First-principles data

SrIr2P2 (P3_221, no. 154) by r2SCAN => magnetic moment 0.00 μB per atom
Sc4CoGe8 (Pmm2, no. 25) by r2SCAN => ratio of the second-greatest to the greatest of the three principal plasma energies 0.88, share of sunlight that a flat surface absorbs 41 %, transmittance of daylight through a film 10 nm thick 23 %, plasmonic quality −ε1/ε2 at 633 nm 0.00, reflectance at 633 nm 52 %, contrast of the reflectance between polarisations at 633 nm 2 points
TaGe (P2_13, no. 198) by PBEsol => logarithmic mean energy of the phonons that couple 15.3 meV, product of λ and the phonons' mean square energy 100 meV²
tetradymite (Bi2Te2S), temperature: 600, bands: hse06, doping: 19 by Boltzmann transport with scattering in proportion to the density of states (r2SCAN's bands fitted to HSE06's, with spin-orbit coupling) => Seebeck coefficient with 10¹⁹ electrons per cm³ at 600 K, with scattering in proportion to the density of states -100 μV/K, Seebeck coefficient with 10¹⁹ holes per cm³ at 600 K, with scattering in proportion to the density of states -49 μV/K
BaTa8O14 (Pbam) by r2SCAN => formation energy -2.84 eV per atom
PbB2Se4 (Pmna, no. 53) by r2SCAN => electron effective mass 0.31 electron masses
brüggenite (Ca(IO3)2·H2O), (11-1) face by r2SCAN (remark: perhaps lowered by a distortion) => surface energy 0.38 J/m²
Y3NiAl3Ge2 (P-62m) by r2SCAN => formation energy -0.81 eV per atom